DFT results

cubic AsLiMg in F-43m, cubic was studied in DFT-PBEsol, where its ν (Hill average) equals 0.196, its longitudinal acoustic velocity (polycrystalline average) equals 5.716 km s⁻¹, its polycrystalline shear wave velocity equals 3.514 km s⁻¹ and its θD from the mean sound velocity equals 429.5 K.